formula & space group & functional & mean distance from Sc to its 4 nearest neighbours [Å] \\
\hline
Sc₃B₅N₈ & Cm & r2SCAN meta-GGA & 2.185 \\
InGaSc2O6 & Cm & DFT (PBE) & 2.041 \\
InGaScN₃ & P2₁ & DFT-LDA & 2.078 \\
ScIn₃Ga₄N₈ & P1 & DFT (PBEsol) & 2.076 \\